Calculated properties

orthorhombic Zr₂Al₃ intermetallic in Fdd2, #43 | r²SCAN | magnetic moment: 0.00 Bohr magnetons per atom